{"compound": "Ba₄Ge₃O₁₀", "space_group": "I4/mmm, No. 139", "method": "DFT (r2SCAN)", "volume [Å³/atom]": 13.2}
{"compound": "GeLaO₆Te", "space_group": "P312, No. 149", "method": "SOGGA11", "remark": "doubtful: the average over energy may be far from the value at the Fermi level itself, and can even change the other way", "density of states within about 0.2 eV of the Fermi level [states/eV per atom]": 0.542}